| formula | symmetry | system | method | remark | ionization potential [eV] | experimental value |
|---|---|---|---|---|---|---|
| (010) monoclinic Cu2InAlO4 surface | C2/m | film 7.7 angstroms in thickness | PBE | - | 4.6 | - |
| (11-20) trigonal AlBN2 surface | P3m1 | film 5.7 angstroms in thickness | PBE | - | 5.3 | - |
| (110) fluorite-type strontium chloride surface | - | film 22.0 angstroms in thickness | SCAN | - | 6.5 | - |
| orthorhombic In2TeSe | Pmn21 | 2D sheet, 1 monolayer | LDA | - | 5.8 | - |
| (10-10) trigonal Sr2MgH6 surface | P-3m1 | film 4.7 angstroms in thickness | PBEsol | - | 2.4 | - |
| orthorhombic GaTeCl | Pnnm | 2D sheet, 2 layers thick | PBE+D3(BJ) | - | 6.5 | - |
| scotlandite (lead sulfite) | - | (010)-oriented surface, film 8.0 angstroms in thickness | r²SCAN+rVV10 | - | 6.2 | - |
| (010) monoclinic In2Ga3As5 surface | Cm | film 6.2 angstroms in thickness | HSE06 | - | 5.4 | - |
| (010) orthorhombic TaNbAsP surface | Imm2 | film 3.4 angstroms in thickness | PW91 | - | 4.9 | - |
| BiSbTe3 | R3m | sheet, 3 layers | r²SCAN+D3(BJ) | doubtful | 4.7 | - |
| RbF | - | (001) film, about 11 Å thick, with K for the outermost Rb | PBE+D3 | - | 6.0 | - |
| (11-20) rhombohedral Cd5S3Se2 surface | R3m | film 6.3 angstroms in thickness | PBEsol | - | 5.8 | - |
| ZrSnS4 | - | 2D sheet | LDA | - | 6.7 | - |
| rhombohedral GeSb2STe3 | R3m | 2D sheet, 1 monolayer | rev-vdW-DF2 | doubtful | 5.2 | - |
| hexagonal boron nitride | P-6m2 | 2D sheet, 2 layers thick | r²SCAN | doubtful | 6.1 | - |
| (010) monoclinic hafnium titanate surface | P21/m | film 3.6 angstroms in thickness | PBE | - | 7.8 | - |
| (100) orthorhombic Ga3Al2P2As3 surface | Imm2 | film 8.0 angstroms in thickness | LDA | - | 5.4 | - |
| (001) monoclinic GaAlS3 surface | C2/m | film 6.9 angstroms in thickness | PBE | - | 6.6 | - |
| (100) alpha-cadmium sulfate surface | Pmn21 | film 9.9 angstroms in thickness | r²SCAN+D4 | - | 8.0 | - |
| (0001) 4H-germanium surface | - | film thickness: 13.1 Å, termination: H | PBEsol+D3(BJ)+SOC | - | 4.2 | - |
| (100) monoclinic Mg2Sn3O8 surface | C2/m | film 9.9 angstroms in thickness | PBE+D3(BJ) | - | 6.6 | - |
| (110) tetragonal SnSiGe2 surface | I-42d | film thickness: 6.2 Å, termination: H | HSE06@PBE | - | 5.0 | - |
| arsenic trisulfide | - | 2D sheet | r²SCAN | - | 5.8 | - |
| (110) orthorhombic Si3Ge2C3 surface | Fmm2 | film 9.5 angstroms in thickness | HSE06@PBE | - | 5.0 | - |
| LiOH | - | neutral Li vacancy in a sheet, 24-atom cell | PBE+D3(BJ) | - | 5.4 | - |
| MoSSe | - | 2D sheet | HSE06 | doubtful | 5.7 | - |
| Sn3Se2S4 | P-1 | sheet, 2 layers | PBE+D3(BJ) | - | 6.4 | - |
| (110) zinc blende indium antimonide surface | - | film 9.1 angstroms in thickness | RPBE | - | 4.3 | ionisation energy = 4.77 eV (single crystal, (110) face, photoelectric threshold) |
| InSbTe3 | - | 2D sheet | r²SCAN | - | 5.2 | - |
| (110) orthorhombic InGa2P3 surface | Cmc21 | film 3.9 angstroms in thickness | HSE06@PBE | - | 6.1 | - |
| HfNF | Pmn21 | (100) surface, 8.3 Å film | PBEsol | - | 4.4 | - |
| (100) tetragonal GeSiO4 surface | P-421m | film 4.3 angstroms in thickness | vdW-DF-C09 | - | 8.6 | - |